Relaxed structures from a DFT study of an adatom of Cr on free-standing monolayer phosphorene

They can include metastable forms and reference structures, such as a clean host or a free molecule. Learned potentials proposed many of the starting structures, and made any amorphous part.

A slab (CrP144, net moment 2 μB), relaxed in r2SCAN+rVV10:
145
Lattice="19.7268 0 0 0 27.5215 0 0 0 18" pbc="T T F"
P 18.083 25.526 7.083
P 16.458 27.021 7.203
P 19.708 27.021 7.203
P 18.083 21.09 7.647
P 0.009 22.549 7.626
P 16.43 22.549 7.627
P 1.7 25.695 7.584
P 14.74 25.695 7.584
P 0.001 17.931 7.736
P 3.286 17.937 7.747
P 13.154 17.937 7.747
P 16.439 17.931 7.736
P 1.654 21.089 7.685
P 4.925 21.092 7.713
P 8.22 21.087 7.713
P 11.514 21.092 7.714
P 14.786 21.089 7.686
P 3.288 22.571 7.693
P 6.574 22.56 7.713
P 9.866 22.56 7.713
P 13.152 22.571 7.693
P 1.646 16.462 7.771
P 4.931 16.467 7.778
P 8.22 16.469 7.78
P 11.509 16.468 7.779
P 14.794 16.462 7.771
P 18.083 16.462 7.765
P 6.575 17.94 7.752
P 9.865 17.94 7.753
P 8.22 25.707 7.801
P 4.921 25.758 7.789
P 11.519 25.758 7.79
P 1.643 11.841 7.896
P 4.932 11.843 7.895
P 8.22 11.843 7.896
P 11.508 11.843 7.895
P 14.796 11.841 7.896
P 18.083 11.84 7.899
P -0.001 13.31 7.855
P 3.287 13.312 7.855
P 6.576 13.313 7.856
P 9.864 13.314 7.856
P 13.153 13.312 7.855
P 16.441 13.311 7.855
P 3.266 27.23 7.861
P 6.589 27.191 7.891
P 9.851 27.191 7.891
P 13.174 27.23 7.861
P 1.638 7.224 8.032
P 4.927 7.231 8.023
P 8.22 7.233 8.025
P 11.513 7.231 8.022
P 14.802 7.224 8.032
P 3.281 8.698 7.984
P 6.573 8.7 7.984
P 9.866 8.7 7.983
P 13.159 8.698 7.983
P 16.448 8.689 7.999
P 19.719 8.689 7.999
P 4.918 2.666 8.075
P 8.22 2.693 8.056
P 11.521 2.667 8.074
P 3.236 4.089 8.107
P 6.558 4.145 8.079
P 9.882 4.145 8.079
P 13.204 4.089 8.106
P 18.083 7.212 8.064
P 1.617 2.577 8.234
P 14.823 2.578 8.233
P 16.495 3.988 8.211
P 19.672 3.988 8.212
P 18.083 2.515 8.691
Cr 18.083 27.44 8.963
P 18.083 24.966 9.284
P 16.481 23.505 9.677
P 19.685 23.505 9.676
P 1.618 24.931 9.68
P 14.822 24.931 9.681
P 3.278 18.81 9.819
P 6.572 18.806 9.825
P 9.867 18.806 9.826
P 13.162 18.81 9.819
P 16.448 18.818 9.801
P 19.719 18.818 9.801
P 1.636 20.284 9.785
P 4.926 20.276 9.805
P 8.22 20.273 9.807
P 11.514 20.276 9.806
P 14.804 20.284 9.786
P 18.083 20.293 9.754
P 3.237 23.416 9.777
P 6.559 23.354 9.81
P 9.881 23.354 9.81
P 13.203 23.416 9.778
P 4.922 24.836 9.835
P 11.518 24.836 9.836
P -0.001 14.207 9.915
P 3.286 14.206 9.917
P 6.575 14.206 9.918
P 9.864 14.205 9.918
P 13.153 14.206 9.917
P 16.441 14.207 9.915
P 1.643 15.675 9.876
P 4.931 15.675 9.881
P 8.22 15.675 9.882
P 11.509 15.675 9.881
P 14.797 15.675 9.876
P 18.083 15.676 9.871
P 8.22 24.808 9.856
P 6.587 0.33 10.035
P 9.853 0.33 10.034
P 3.286 9.594 10.046
P 6.575 9.593 10.045
P 9.865 9.593 10.045
P 13.154 9.594 10.045
P 1.644 11.067 10.006
P 4.93 11.063 10.003
P 8.22 11.062 10.003
P 11.51 11.063 10.003
P 14.795 11.066 10.005
P 18.083 11.066 10.01
P 3.255 0.285 10.06
P 13.185 0.285 10.059
P 4.912 1.759 10.129
P 8.22 1.815 10.119
P 11.528 1.76 10.128
P 4.924 6.449 10.129
P 11.515 6.449 10.128
P 1.652 6.455 10.144
P 8.22 6.451 10.132
P 14.788 6.455 10.144
P 0.001 9.597 10.055
P 16.439 9.597 10.055
P 0.011 4.995 10.234
P 3.285 4.973 10.174
P 6.572 4.98 10.159
P 9.868 4.98 10.159
P 13.155 4.973 10.173
P 16.428 4.995 10.234
P 18.083 6.452 10.184
P 1.686 1.823 10.332
P 14.753 1.824 10.331
P 16.521 0.566 10.728
P 19.645 0.566 10.729
P 18.083 2.142 10.917

A slab (CrP144, net moment 2 μB), relaxed in HSE06:
145
Lattice="19.7035 0 0 0 27.4992 0 0 0 18" pbc="T T F"
P 18.062 25.404 7.042
P 16.463 26.928 7.202
P 19.662 26.928 7.202
P 1.706 25.65 7.604
P 14.715 25.65 7.603
P 1.656 21.057 7.747
P 14.765 21.057 7.746
P 18.062 21.059 7.706
P 0.012 22.516 7.68
P 3.286 22.54 7.745
P 13.135 22.541 7.745
P 16.408 22.516 7.68
P 1.645 16.451 7.835
P 4.926 16.456 7.841
P 8.21 16.457 7.841
P 11.494 16.456 7.84
P 14.776 16.451 7.835
P 18.062 16.45 7.83
P 0.001 17.918 7.803
P 3.283 17.924 7.814
P 6.567 17.927 7.818
P 9.853 17.927 7.817
P 13.137 17.924 7.814
P 16.419 17.918 7.803
P 4.922 21.065 7.774
P 8.21 21.065 7.773
P 11.498 21.065 7.774
P 6.565 22.535 7.763
P 9.855 22.535 7.763
P 4.907 25.739 7.821
P 8.21 25.684 7.828
P 11.513 25.739 7.82
P 1.642 11.841 7.932
P 4.926 11.842 7.929
P 8.21 11.842 7.928
P 11.494 11.842 7.928
P 14.779 11.841 7.932
P 18.062 11.839 7.935
P -0.001 13.309 7.9
P 3.284 13.311 7.899
P 6.568 13.312 7.899
P 9.852 13.312 7.898
P 13.137 13.311 7.899
P 16.421 13.309 7.9
P 3.25 27.207 7.886
P 6.579 27.167 7.913
P 9.841 27.167 7.913
P 13.17 27.207 7.886
P 1.637 7.225 8.05
P 4.923 7.232 8.033
P 8.21 7.232 8.033
P 11.498 7.232 8.032
P 14.783 7.226 8.05
P 3.278 8.699 8.001
P 6.567 8.701 7.997
P 9.854 8.701 7.997
P 13.142 8.699 8
P 16.428 8.689 8.019
P 19.696 8.689 8.019
P 4.911 2.662 8.087
P 8.21 2.688 8.067
P 11.51 2.662 8.086
P 3.232 4.088 8.12
P 6.55 4.14 8.087
P 9.87 4.14 8.087
P 13.188 4.089 8.119
P 18.062 7.214 8.085
P 16.474 3.992 8.232
P 19.651 3.992 8.232
P 1.616 2.579 8.261
P 14.805 2.579 8.26
P 18.062 2.538 8.749
Cr 18.062 27.489 8.974
P 18.062 24.948 9.24
P 16.469 23.49 9.701
P 19.655 23.49 9.701
P 1.617 24.908 9.694
P 14.803 24.908 9.693
P 1.636 20.266 9.837
P 14.784 20.266 9.836
P 18.062 20.277 9.804
P 6.551 23.347 9.841
P 9.869 23.347 9.841
P 3.235 23.397 9.811
P 13.186 23.397 9.81
P 1.642 15.658 9.924
P 4.926 15.657 9.928
P 8.21 15.657 9.928
P 11.494 15.657 9.928
P 14.779 15.658 9.924
P 18.062 15.659 9.921
P 3.277 18.793 9.874
P 6.566 18.79 9.879
P 9.854 18.79 9.879
P 13.143 18.793 9.874
P 16.428 18.802 9.855
P 19.696 18.802 9.856
P 4.922 20.26 9.858
P 8.21 20.258 9.858
P 11.498 20.26 9.857
P 4.912 24.825 9.859
P 8.21 24.8 9.876
P 11.508 24.825 9.858
P 6.579 0.333 10.042
P 9.842 0.332 10.041
P 8.21 11.05 10.019
P 1.644 11.055 10.024
P 4.926 11.051 10.019
P 11.494 11.051 10.019
P 14.776 11.055 10.024
P 18.062 11.055 10.029
P 0 14.189 9.954
P 3.284 14.188 9.955
P 6.568 14.188 9.955
P 9.852 14.188 9.955
P 13.137 14.188 9.955
P 16.421 14.189 9.954
P 3.247 0.293 10.071
P 13.174 0.293 10.07
P 4.905 1.761 10.131
P 8.21 1.817 10.121
P 11.515 1.761 10.13
P 4.922 6.448 10.125
P 8.21 6.448 10.126
P 11.498 6.448 10.125
P 1.655 6.457 10.148
P 14.765 6.457 10.148
P 0.001 9.588 10.066
P 3.283 9.583 10.054
P 6.568 9.581 10.051
P 9.853 9.581 10.051
P 13.137 9.583 10.054
P 16.419 9.588 10.066
P 0.013 5 10.235
P 3.285 4.974 10.173
P 6.565 4.978 10.155
P 9.855 4.978 10.154
P 13.135 4.974 10.172
P 16.407 5 10.235
P 18.062 6.455 10.19
P 1.698 1.849 10.354
P 14.722 1.849 10.353
P 16.493 0.602 10.758
P 19.63 0.602 10.758
P 18.062 2.164 10.958

A slab (CrP144, charge +1, net moment 5 μB), relaxed in HSE06:
145
Lattice="19.7035 0 0 0 27.4992 0 0 0 18" pbc="T T F"
P 1.642 2.811 7.234
P 1.642 25.626 7.237
P 3.317 4.242 7.327
P 19.67 4.242 7.327
P 1.642 16.428 7.327
P 4.931 16.431 7.33
P 8.214 16.435 7.334
P 11.494 16.439 7.336
P 14.773 16.435 7.334
P 18.057 16.431 7.33
P -0.001 17.896 7.311
P 3.285 17.896 7.311
P 6.571 17.902 7.315
P 9.852 17.909 7.317
P 13.135 17.909 7.317
P 16.417 17.903 7.315
P 1.642 20.999 7.268
P 4.942 21.009 7.27
P 8.215 21.034 7.287
P 11.494 21.037 7.289
P 14.772 21.034 7.287
P 18.045 21.009 7.27
P 3.289 22.466 7.26
P 6.569 22.499 7.283
P 9.853 22.509 7.29
P 13.135 22.509 7.29
P 16.419 22.499 7.283
P 19.698 22.466 7.26
P 4.933 25.623 7.298
P 8.212 25.629 7.306
P 11.494 25.63 7.31
P 14.775 25.629 7.306
P 18.054 25.623 7.298
P 3.29 27.087 7.278
P 6.569 27.101 7.317
P 9.853 27.103 7.329
P 13.135 27.103 7.329
P 16.418 27.101 7.317
P 19.698 27.087 7.278
P 4.923 2.728 7.356
P 8.213 2.704 7.371
P 11.494 2.703 7.374
P 14.774 2.704 7.371
P 18.065 2.728 7.356
P 6.578 4.181 7.376
P 9.854 4.175 7.385
P 13.133 4.175 7.385
P 16.409 4.181 7.376
P 1.642 7.31 7.387
P 4.932 7.303 7.395
P 8.212 7.289 7.405
P 11.494 7.284 7.409
P 14.776 7.289 7.405
P 18.056 7.303 7.395
P 3.29 8.772 7.393
P 6.577 8.766 7.403
P 9.855 8.755 7.409
P 13.133 8.755 7.409
P 16.411 8.766 7.403
P 19.698 8.772 7.393
P 1.642 11.861 7.388
P 4.929 11.86 7.39
P 8.213 11.859 7.394
P 11.494 11.858 7.395
P 14.775 11.859 7.394
P 18.059 11.86 7.39
P -0.002 13.328 7.374
P 3.286 13.328 7.374
P 6.571 13.328 7.377
P 9.854 13.328 7.379
P 13.134 13.328 7.379
P 16.416 13.328 7.377
P 0.045 0.489 9.327
P 3.239 0.489 9.327
P 1.642 1.997 9.304
P 3.315 23.267 9.347
P 19.673 23.267 9.347
P 1.642 24.682 9.268
P 6.566 0.391 9.409
P 9.851 0.388 9.422
P 13.136 0.388 9.422
P 16.422 0.391 9.409
P 4.943 1.887 9.439
P 8.21 1.862 9.442
P 11.494 1.861 9.444
P 14.777 1.862 9.442
P 18.045 1.887 9.439
P 0.002 5.007 9.426
P 3.282 5.007 9.426
P -0.001 14.172 9.441
P 3.285 14.172 9.441
P 6.57 14.173 9.444
P 9.853 14.175 9.446
P 13.134 14.175 9.446
P 16.417 14.173 9.444
P 1.642 15.64 9.417
P 4.927 15.641 9.42
P 8.211 15.644 9.424
P 11.494 15.646 9.425
P 14.776 15.644 9.423
P 18.06 15.641 9.42
P 3.287 18.739 9.379
P 6.573 18.747 9.384
P 16.415 18.747 9.383
P 19.701 18.739 9.379
P 9.853 18.755 9.386
P 13.134 18.755 9.386
P 1.642 20.203 9.354
P 4.927 20.209 9.356
P 8.21 20.221 9.37
P 11.494 20.225 9.371
P 14.778 20.221 9.369
P 18.061 20.209 9.356
P 6.572 23.314 9.367
P 9.852 23.321 9.373
P 13.135 23.321 9.372
P 16.415 23.314 9.367
P 4.921 24.776 9.366
P 8.209 24.79 9.378
P 11.494 24.793 9.382
P 14.779 24.79 9.378
P 18.066 24.776 9.365
P 6.565 4.991 9.459
P 9.851 4.981 9.47
P 13.137 4.981 9.47
P 16.422 4.991 9.459
P 1.642 6.477 9.457
P 4.929 6.468 9.467
P 8.212 6.456 9.479
P 11.494 6.451 9.483
P 14.776 6.456 9.479
P 18.058 6.468 9.467
P 0 9.586 9.473
P 3.284 9.586 9.473
P 6.57 9.585 9.481
P 9.852 9.582 9.486
P 13.135 9.582 9.486
P 16.418 9.585 9.481
P 1.642 11.056 9.472
P 4.927 11.055 9.474
P 8.212 11.054 9.479
P 11.494 11.052 9.479
P 14.775 11.054 9.479
P 18.06 11.055 9.474
Cr 1.642 26.628 10.766

A slab (CrP144, net moment 6 μB), relaxed in HSE06:
145
Lattice="19.7035 0 0 0 27.4992 0 0 0 18" pbc="T T F"
P 1.642 16.444 7.239
P 4.925 16.448 7.24
P 8.21 16.448 7.239
P 14.778 16.448 7.239
P 18.063 16.448 7.24
P 11.494 16.451 7.239
P 0.002 17.916 7.227
P 3.282 17.916 7.227
P 6.567 17.917 7.226
P 9.851 17.92 7.226
P 13.137 17.92 7.226
P 16.42 17.917 7.227
P 1.642 21.029 7.223
P 4.927 21.04 7.214
P 18.061 21.04 7.214
P 8.206 21.054 7.221
P 11.494 21.051 7.217
P 14.782 21.054 7.222
P 0.006 22.503 7.22
P 3.278 22.503 7.219
P 6.56 22.519 7.226
P 9.85 22.521 7.225
P 13.137 22.521 7.225
P 16.427 22.52 7.226
P 1.642 25.632 7.154
P 4.916 25.636 7.225
P 18.072 25.636 7.225
P 0.014 27.101 7.198
P 3.269 27.101 7.198
P 8.208 2.704 7.345
P 11.494 2.706 7.343
P 14.78 2.704 7.345
P 1.642 2.755 7.259
P 3.299 4.201 7.336
P 19.689 4.201 7.336
P -0.001 8.749 7.348
P 3.285 8.749 7.348
P 1.642 11.853 7.306
P 4.925 11.853 7.307
P 8.21 11.853 7.308
P 11.494 11.852 7.309
P 14.778 11.853 7.308
P 18.062 11.853 7.308
P 0.001 13.322 7.283
P 3.283 13.322 7.283
P 6.568 13.322 7.283
P 9.852 13.322 7.284
P 13.135 13.322 7.284
P 16.42 13.322 7.283
P 8.207 25.644 7.25
P 11.494 25.64 7.256
P 14.78 25.644 7.25
P 6.558 27.108 7.269
P 9.852 27.112 7.281
P 13.136 27.111 7.281
P 16.429 27.108 7.269
P 4.915 2.705 7.352
P 18.073 2.705 7.352
P 6.564 4.168 7.357
P 9.85 4.173 7.358
P 13.138 4.173 7.358
P 16.423 4.169 7.357
P 1.642 7.282 7.353
P 4.926 7.279 7.359
P 8.209 7.276 7.363
P 11.494 7.274 7.364
P 14.779 7.276 7.363
P 18.062 7.279 7.36
P 6.568 8.745 7.352
P 9.852 8.743 7.353
P 13.135 8.743 7.353
P 16.419 8.745 7.352
P 0.031 0.408 9.315
P 3.253 0.408 9.315
P 1.642 1.907 9.343
P 0 14.178 9.348
P 3.284 14.178 9.348
P 6.568 14.179 9.347
P 9.852 14.18 9.346
P 13.135 14.18 9.346
P 16.42 14.179 9.347
P 1.642 15.646 9.328
P 4.926 15.647 9.327
P 8.209 15.648 9.325
P 11.494 15.649 9.325
P 14.778 15.648 9.325
P 18.062 15.647 9.327
P 3.287 18.747 9.304
P 19.701 18.747 9.304
P 6.568 18.753 9.299
P 9.851 18.757 9.298
P 13.136 18.757 9.298
P 16.42 18.753 9.3
P 1.642 20.212 9.307
P 4.925 20.219 9.294
P 8.207 20.224 9.296
P 11.494 20.225 9.292
P 14.78 20.224 9.296
P 18.063 20.219 9.295
P 3.311 23.297 9.317
P 6.555 23.34 9.309
P 9.848 23.328 9.308
P 13.139 23.328 9.308
P 16.432 23.34 9.309
P 19.676 23.297 9.317
P 1.642 24.725 9.253
P 4.913 24.814 9.308
P 8.206 24.798 9.318
P 11.494 24.795 9.323
P 14.781 24.798 9.318
P 18.074 24.814 9.309
P 6.56 0.372 9.371
P 9.851 0.384 9.378
P 13.137 0.384 9.378
P 16.427 0.372 9.372
P 8.201 1.846 9.408
P 14.786 1.846 9.408
P 4.928 1.856 9.427
P 11.494 1.855 9.407
P 18.059 1.856 9.427
P 0.004 4.992 9.431
P 3.28 4.992 9.431
P 6.564 4.986 9.437
P 9.85 4.985 9.439
P 13.137 4.985 9.439
P 16.423 4.986 9.437
P 1.642 6.465 9.436
P 4.925 6.459 9.44
P 8.207 6.455 9.441
P 11.494 6.455 9.442
P 14.78 6.455 9.441
P 18.063 6.459 9.44
P 0 9.592 9.418
P 3.284 9.592 9.418
P 6.568 9.592 9.42
P 9.851 9.591 9.419
P 13.136 9.591 9.419
P 16.42 9.592 9.42
P 1.642 11.062 9.398
P 4.926 11.061 9.398
P 8.21 11.062 9.399
P 11.494 11.061 9.399
P 14.778 11.062 9.399
P 18.062 11.061 9.398
Cr 1.642 26.623 10.846

A slab (CrP144, charge -1, net moment 3 μB), relaxed in HSE06:
145
Lattice="19.7035 0 0 0 27.4992 0 0 0 18" pbc="T T F"
P 8.21 2.737 7.393
P 11.474 2.744 7.417
P 6.555 4.195 7.425
P 9.838 4.218 7.397
P 16.334 4.295 7.39
P 8.176 7.317 7.43
P 11.467 7.348 7.397
P 14.729 7.351 7.417
P 9.809 8.799 7.423
P 13.095 8.841 7.4
P 11.475 11.888 7.446
P 9.882 27.019 7.435
P 1.652 2.59 7.546
P 4.941 2.695 7.464
P 14.755 2.746 7.492
P 3.249 4.116 7.504
P 13.115 4.204 7.455
P 4.893 7.268 7.486
P 18.067 7.262 7.515
P 0 8.73 7.504
P 3.238 8.712 7.512
P 16.434 8.748 7.469
P 6.514 8.76 7.458
P 1.632 11.866 7.483
P 4.904 11.871 7.469
P 8.188 11.882 7.45
P 14.776 11.877 7.452
P 18.058 11.869 7.474
P 3.266 13.34 7.477
P 6.542 13.344 7.465
P 13.131 13.345 7.455
P 16.422 13.343 7.467
P 19.699 13.337 7.48
P 9.83 13.355 7.453
P 1.64 16.462 7.497
P 4.922 16.459 7.487
P 8.209 16.456 7.48
P 11.501 16.457 7.481
P 14.789 16.462 7.49
P 18.069 16.464 7.499
P 0.004 17.935 7.518
P 3.282 17.929 7.507
P 6.567 17.924 7.496
P 9.856 17.921 7.493
P 13.144 17.927 7.501
P 16.429 17.933 7.515
P 4.933 21.019 7.527
P 8.228 21.011 7.515
P 11.525 21.028 7.526
P 6.584 22.477 7.525
P 9.871 22.481 7.52
P 11.527 25.548 7.483
P 4.948 25.564 7.546
P 8.234 25.556 7.482
P 6.597 27.027 7.473
P 13.153 27.04 7.477
P 19.685 4.052 7.556
P 1.609 7.235 7.555
P 1.641 21.055 7.565
P 14.815 21.053 7.558
P 18.084 21.069 7.581
P 0.017 22.541 7.621
P 3.3 22.501 7.561
P 13.163 22.506 7.555
P 16.445 22.536 7.609
P 14.845 25.631 7.613
P 3.34 27.059 7.641
P 17.9 2.747 7.683
P 1.636 25.665 7.69
P 16.464 27.128 7.718
P 18.126 25.694 7.754
P 0.034 27.173 7.944
P 6.669 0.42 9.53
P 9.867 0.417 9.489
P 13.06 0.437 9.514
P 8.266 1.892 9.47
P 11.456 1.905 9.487
P 6.577 4.994 9.521
P 9.839 5.038 9.482
P 13.097 5.071 9.523
P 16.3 5.069 9.487
P 8.19 6.489 9.509
P 11.455 6.526 9.481
P 14.708 6.576 9.499
P 6.546 9.583 9.542
P 9.829 9.594 9.516
P 13.105 9.6 9.501
P 16.403 9.58 9.547
P 8.185 11.056 9.531
P 11.466 11.07 9.526
P 14.762 11.051 9.531
P 13.133 14.149 9.543
P 9.843 14.154 9.542
P 1.87 1.744 9.639
P 5.085 1.912 9.558
P 14.681 1.898 9.603
P 3.294 4.945 9.594
P 19.677 4.967 9.59
P 4.917 6.438 9.568
P 18.011 6.448 9.607
P 3.266 9.578 9.582
P 19.688 9.584 9.576
P 1.628 11.049 9.573
P 4.905 11.048 9.556
P 18.045 11.049 9.56
P 3.279 14.157 9.565
P 6.559 14.156 9.553
P 16.418 14.151 9.555
P 19.701 14.154 9.567
P 1.638 15.623 9.575
P 4.92 15.625 9.567
P 8.202 15.623 9.558
P 11.491 15.616 9.554
P 14.775 15.617 9.563
P 18.059 15.619 9.573
P 0.012 18.727 9.614
P 3.295 18.723 9.602
P 6.578 18.72 9.588
P 9.864 18.72 9.583
P 13.147 18.724 9.592
P 16.431 18.726 9.609
P 1.656 20.193 9.634
P 4.939 20.189 9.607
P 8.222 20.186 9.595
P 11.505 20.191 9.6
P 14.788 20.193 9.623
P 18.073 20.194 9.642
P 6.611 23.288 9.612
P 9.875 23.308 9.599
P 13.143 23.318 9.638
P 4.973 24.753 9.634
P 8.236 24.772 9.582
P 11.505 24.787 9.587
P 3.534 0.394 9.72
P 1.649 6.415 9.661
P 0.035 23.311 9.726
P 3.33 23.285 9.655
P 16.421 23.318 9.708
P 1.7 24.761 9.736
P 14.78 24.794 9.687
P 16.33 0.479 9.782
P 17.465 2.35 9.796
P 18.079 24.774 9.784
P 0.317 0.29 10.064
Cr 19.607 2.609 10.61

A slab (CrP144, charge +1, net moment 5 μB), relaxed in rev-vdW-DF2:
145
Lattice="19.8523 0 0 0 27.2467 0 0 0 18" pbc="T T F"
P 1.654 2.754 7.235
P 3.344 4.208 7.302
P 19.817 4.208 7.302
P 1.654 7.214 7.329
P 4.971 7.21 7.336
P 8.274 7.195 7.347
P 14.887 7.195 7.347
P 18.19 7.21 7.337
P 3.315 8.703 7.32
P 6.628 8.699 7.332
P 9.929 8.686 7.339
P 13.232 8.686 7.339
P 16.533 8.698 7.332
P 19.846 8.703 7.32
P 1.654 11.743 7.323
P 4.967 11.742 7.326
P 8.275 11.741 7.331
P 11.581 11.74 7.331
P 14.885 11.741 7.33
P 18.194 11.742 7.325
P 3.311 13.235 7.324
P 6.622 13.235 7.327
P 9.929 13.236 7.33
P 13.232 13.236 7.33
P 16.539 13.235 7.327
P 19.85 13.235 7.324
P 1.654 16.278 7.324
P 4.968 16.28 7.327
P 8.277 16.284 7.332
P 11.58 16.288 7.335
P 14.884 16.284 7.332
P 18.193 16.28 7.327
P -0.002 17.77 7.339
P 3.311 17.77 7.339
P 6.622 17.776 7.34
P 9.927 17.783 7.342
P 13.234 17.783 7.342
P 16.539 17.776 7.34
P 1.654 20.799 7.334
P 4.979 20.806 7.335
P 18.182 20.806 7.334
P 3.315 22.288 7.347
P 19.846 22.288 7.347
P 1.654 25.356 7.288
P 3.315 26.844 7.314
P 19.846 26.844 7.315
P 8.275 2.643 7.377
P 11.581 2.642 7.379
P 14.886 2.643 7.377
P 4.96 2.667 7.364
P 18.201 2.667 7.364
P 6.628 4.144 7.356
P 9.928 4.138 7.365
P 13.233 4.138 7.365
P 16.533 4.144 7.356
P 11.58 7.19 7.35
P 8.277 20.831 7.353
P 11.581 20.835 7.355
P 14.884 20.831 7.353
P 6.618 22.319 7.361
P 9.927 22.33 7.366
P 13.234 22.33 7.366
P 16.543 22.319 7.361
P 4.97 25.355 7.361
P 8.274 25.365 7.371
P 11.58 25.366 7.374
P 14.887 25.365 7.37
P 18.191 25.356 7.361
P 6.617 26.86 7.367
P 9.927 26.862 7.378
P 13.234 26.862 7.377
P 16.544 26.86 7.367
P 0.047 0.486 9.403
P 3.262 0.486 9.403
P 1.655 2.019 9.373
P 0.002 4.956 9.438
P 3.307 4.956 9.438
P 0 9.478 9.445
P 3.309 9.478 9.445
P 1.654 10.97 9.448
P -0.001 14.007 9.45
P 3.31 14.007 9.45
P 1.654 15.499 9.447
P 1.654 24.473 9.384
P 6.615 0.382 9.498
P 9.926 0.38 9.509
P 13.235 0.38 9.509
P 16.546 0.381 9.498
P 4.983 1.907 9.512
P 8.272 1.878 9.509
P 11.581 1.878 9.51
P 14.889 1.878 9.509
P 18.178 1.907 9.512
P 6.615 4.941 9.475
P 9.925 4.93 9.486
P 13.236 4.93 9.486
P 16.546 4.941 9.475
P 1.654 6.449 9.456
P 4.967 6.442 9.465
P 8.274 6.429 9.478
P 11.58 6.424 9.481
P 14.887 6.429 9.478
P 18.194 6.442 9.466
P 6.62 9.478 9.456
P 9.927 9.473 9.461
P 13.234 9.473 9.461
P 16.541 9.478 9.455
P 4.964 10.97 9.452
P 8.275 10.97 9.458
P 11.581 10.967 9.458
P 14.886 10.97 9.458
P 18.197 10.97 9.451
P 6.62 14.009 9.453
P 9.928 14.01 9.456
P 13.233 14.01 9.456
P 16.541 14.009 9.453
P 4.964 15.501 9.451
P 8.273 15.503 9.456
P 11.581 15.506 9.458
P 14.888 15.503 9.456
P 18.197 15.501 9.45
P 3.312 18.534 9.467
P 6.623 18.541 9.471
P 9.928 18.55 9.472
P 13.233 18.55 9.472
P 16.538 18.541 9.47
P 19.849 18.534 9.467
P 1.654 20.023 9.457
P 4.965 20.029 9.46
P 8.272 20.042 9.475
P 11.581 20.046 9.477
P 14.889 20.042 9.475
P 18.196 20.029 9.459
P 3.342 23.037 9.485
P 19.82 23.037 9.485
P 6.62 23.088 9.495
P 9.926 23.093 9.498
P 13.235 23.093 9.498
P 16.54 23.088 9.495
P 4.957 24.577 9.487
P 8.271 24.588 9.497
P 11.581 24.59 9.501
P 14.89 24.589 9.497
P 18.204 24.577 9.487
Cr 1.654 26.45 10.765

A slab (CrP144, net moment 6 μB), relaxed in rev-vdW-DF2:
145
Lattice="19.8523 0 0 0 27.2467 0 0 0 18" pbc="T T F"
P 1.654 2.72 7.224
P 1.654 25.355 7.202
P 0.008 26.848 7.221
P 3.3 26.848 7.219
P 8.272 2.648 7.337
P 11.581 2.649 7.338
P 14.889 2.647 7.338
P 4.954 2.655 7.333
P 18.207 2.655 7.335
P 6.619 4.14 7.33
P 9.925 4.142 7.339
P 13.236 4.142 7.339
P 16.542 4.14 7.331
P 3.33 4.184 7.292
P 19.83 4.184 7.293
P 1.654 7.205 7.315
P 4.965 7.202 7.323
P 8.272 7.195 7.332
P 11.581 7.191 7.336
P 14.889 7.195 7.333
P 18.196 7.202 7.324
P -0.002 8.696 7.319
P 3.31 8.696 7.319
P 6.621 8.693 7.327
P 9.928 8.686 7.332
P 13.233 8.686 7.332
P 16.54 8.692 7.328
P 1.654 11.742 7.321
P 4.963 11.742 7.323
P 8.273 11.741 7.327
P 11.581 11.741 7.329
P 14.888 11.742 7.328
P 18.198 11.742 7.324
P 0 13.235 7.322
P 3.308 13.235 7.322
P 6.618 13.234 7.324
P 9.927 13.235 7.328
P 13.234 13.235 7.328
P 16.543 13.235 7.326
P 1.654 16.281 7.322
P 4.963 16.285 7.323
P 8.273 16.286 7.327
P 11.581 16.29 7.329
P 14.888 16.286 7.328
P 18.198 16.285 7.325
P 0.002 17.776 7.323
P 3.307 17.776 7.323
P 6.618 17.778 7.326
P 9.925 17.782 7.33
P 13.236 17.782 7.331
P 16.543 17.778 7.327
P 1.654 20.809 7.32
P 4.968 20.817 7.314
P 8.27 20.833 7.33
P 11.581 20.832 7.329
P 14.891 20.833 7.332
P 18.193 20.817 7.316
P 0.002 22.303 7.314
P 3.306 22.303 7.313
P 6.612 22.322 7.323
P 9.925 22.326 7.328
P 13.236 22.326 7.329
P 16.549 22.321 7.326
P 4.956 25.359 7.284
P 8.27 25.37 7.313
P 11.581 25.366 7.321
P 14.891 25.37 7.314
P 18.204 25.359 7.286
P 6.608 26.859 7.306
P 9.927 26.863 7.322
P 13.235 26.863 7.323
P 16.553 26.859 7.308
P 0.04 0.424 9.359
P 3.269 0.425 9.358
P 6.608 0.364 9.445
P 16.553 0.364 9.448
P 1.654 1.955 9.372
P 0.004 4.933 9.436
P 3.305 4.933 9.436
P 1.655 6.426 9.445
P 0.001 9.471 9.45
P 3.308 9.471 9.449
P 4.962 20.047 9.447
P 18.199 20.047 9.449
P 1.655 24.509 9.351
P 4.949 24.614 9.429
P 8.267 24.601 9.443
P 11.58 24.597 9.45
P 14.894 24.601 9.444
P 18.212 24.613 9.432
P 9.924 0.375 9.455
P 13.236 0.375 9.456
P 4.971 1.881 9.473
P 8.263 1.861 9.462
P 11.58 1.871 9.463
P 14.898 1.862 9.463
P 18.191 1.881 9.475
P 6.612 4.925 9.456
P 9.923 4.922 9.463
P 13.238 4.922 9.464
P 16.549 4.925 9.456
P 4.961 6.423 9.452
P 8.268 6.417 9.46
P 11.58 6.415 9.463
P 14.893 6.417 9.46
P 18.2 6.423 9.453
P 6.617 9.471 9.453
P 9.925 9.47 9.456
P 13.236 9.47 9.456
P 16.544 9.471 9.454
P 1.654 10.964 9.45
P 4.962 10.964 9.451
P 8.271 10.964 9.454
P 11.58 10.962 9.455
P 14.89 10.964 9.455
P 18.199 10.964 9.452
P 0 14.012 9.452
P 3.309 14.012 9.451
P 6.616 14.013 9.451
P 9.926 14.015 9.453
P 13.235 14.014 9.454
P 16.544 14.013 9.453
P 1.655 15.505 9.452
P 4.962 15.506 9.451
P 8.27 15.507 9.452
P 11.58 15.508 9.454
P 14.89 15.507 9.454
P 18.199 15.506 9.453
P -0.002 18.551 9.455
P 3.311 18.551 9.454
P 6.616 18.556 9.454
P 9.925 18.562 9.456
P 13.236 18.561 9.457
P 16.545 18.555 9.455
P 1.655 20.041 9.456
P 8.268 20.053 9.456
P 11.58 20.055 9.455
P 14.893 20.053 9.458
P 3.339 23.067 9.453
P 6.605 23.116 9.45
P 9.922 23.106 9.452
P 13.239 23.106 9.453
P 16.556 23.116 9.452
P 19.822 23.067 9.455
Cr 1.655 26.45 10.798
